Formula	System	Method	Smallest C-Ru-allyl angle [degrees]	Largest C-Ru-allyl angle [degrees]	I-Ru-allyl angle [degrees]
gaseous Ru(allyl)I(CO)2	name: (allyl)dicarbonyliodoruthenium	ωB97X-D3(BJ)	100	136	126